A Ni-on-B substitution in magnesium boronitride (Mg3BN3) (P4/mmm, no. 123) (1/4 substitution) was studied in HSEsol, where its calculated E_LUMO − E_HOMO equals 0.000 eV, its net spin magnetisation per cell equals 1 μ_B and its largest local spin magnetic moment μ_spin equals 1.238 μ_B.